scalar-relativistic MP2 run on two-atom system of uncharged S and Te in free space, lowest-lying state found, measured from the free-atom dissociation limit (remark: not checked against measurements; the basis may hold a barely bound electron too tightly) finished: interaction energy (0.4 Å apart) = 2803.7 eV
LDA run on Pca2_1 Hf0.5Zr0.5O2:Ge with 3.12% Ge on the cation sublattice and 3.12% uncompensated O vacancies on the O sublattice, zero stress, one Zr16Hf15GeO62 SQS supercell, coherent switching, oxygen moving across the cation planes, Pbcm pathway (remark: not checked against measurements) finished: switching barrier = 128.7 meV per formula unit, energy of the reversed state relative to the start, with the dopants left in place = 14.3 meV per formula unit, spontaneous polarization (half the charge switched along c) = 65.4 μC/cm²